crystal; case; functional; Bader charge of the Al atom [e]; total Bader charge of the ligands [e]; outward displacement of the Al atom [Å]; length of the Al atom's shortest bond to the surface [Å]; number of the Al atom's remaining bonds to the surface
defective α-AlF3(01-12) surface with one AlF3 added as an ad-unit; added Al atom (originally bonded to 5 F) carrying 1 CH3 (the surface has 1 F fewer), lateral cell area of 1.92 nm²; r2SCAN+rVV10; 2.55; -0.73; 0.08; 1.86; 4